{"formula": "La3Pd3Zn", "sg": "Cmcm", "xc": "r2SCAN meta-GGA", "electron occupation of the 3d subshell per zinc atom": 10, "centroid of the occupied Zn 3d PDOS (E_F = 0) [eV]": -7.31}
{"formula": "orthorhombic PtAu3Ga2", "sg": "Cmc21, #36", "xc": "r2SCAN meta-GGA", "real part of the relative permittivity at 633 nm": -7.9, "ε_2 at 633 nm": 23}